Within MACE-MPA-0 (machine-learned potential), zinc on the indium site (Zn_In) (4-fold site) in In₂CuAu₃Sn₃ [#156] (site fraction 1/8) is found to have a substitution energy of 0.1 eV.